Calculations on intermetallic Ag₃ZnIn₈(111) surface (Pm3̄m, #221) (t_film = 11.3 Å) with r²SCAN+D4 yield a surface energy of 0.7 J/m^2. With PET-OMAD-S (machine-learned potential), we obtain for the barium magnesium copper silicide BaMgCu₂Si₂ (P3̄m1, #164) a formation energy from the elements of -0.3 eV per atom. With DFT-PBEsol, we obtain for a neutral missing O atom (site 1 of 10) in tantalum niobium vanadium oxide TaNbV₂O₁₀ (P1, #1) (28-atom simulation cell) (remark: doubtful: it relaxed to a cell whose proportions differ from the given one's by over 8%) a computed largest spacing between adjacent energy levels near the Fermi level of 1.373 eV and a computed HOMO-LUMO energy gap ΔE_HL of 0.000 eV. Calculations on the (112̄0) surface of lanthanum lutetium oxide LaLuO₃ (P6₃/mmc, #194) (t_film = 5.7 Å) with DFT-HSE06 yield a surface energy of 1.2 J/m^2. With DFT-PBEsol, we obtain for intermetallic Ta₂Rh₃ (Fdd2, #43) a density of electronic states g(E) within roughly 0.2 eV on either side of the Fermi level of 0.698 states/eV per atom, a shear modulus (VRH average) of 83.39 GPa, an E_VRH of 226.2 GPa, a Poisson's ratio (Voigt–Reuss–Hill average) of 0.356, a polycrystalline P-wave velocity of 5.042 km s⁻¹ and a v_t (polycrystal) of 2.384 km s⁻¹. Calculations on intermetallic YPd₂ZnGa₂(112̄0) surface (P3̄m1, #164) (t_film = 6.4 Å) with PET-OMat-S (machine-learned potential) yield a surface energy of 1.1 J/m^2. Calculations on InAlGa6Sb8 (Pm) (close pair) with DFT (LDA) (remark: doubtful: it includes the strain energy of another functional's geometry) yield an energy change ΔE on forming the pair from isolated defects of 0.002 eV. With DFT-HSE06, we obtain for a neutral Ba interstitial in Ba3VO5 (I4/mcm) (36-atom cell) a largest atomic shift in the host crystal of 1.407 Å. With SevenNet-l3i5 (machine-learned potential), we obtain for Fe3Si4 (C2/m) a formation energy from the elements of -0.4 eV per atom. Calculations on Al substituting for Sn (site 3 of 6) in Sn6GeSi5 (Pm) (1 in 12) with DFT-PBEsol yield a substitution energy E_sub of 0.2 eV. With r²SCAN+SOC, we obtain for a neutral Ti antisite on the Ta site (8-fold site) in intermetallic TiTa (P4/mmm, #123) (32-atom simulation cell, Ti-rich chemical potentials) a ΔE_f of 0.3 eV. Calculations on a Sn dopant on an In site (site 2 of 2) in In₂Al₅As₅Sb₂ (Cm, #8) (1 in every 6 substituted) with rev-vdW-DF2 (remark: doubtful: it includes the strain energy of another functional's geometry) yield a substitution energy E_sub of 0.8 eV.